Calculated properties

formula	space group	functional	energy of mixing from HgZn4Se4Te and HgZn4S4Te in the R3m structure [meV/atom]
ordered Hg0.2Zn0.8Se0.2S0.6Te0.2	Pm, #6	DFT (PBEsol)	7.088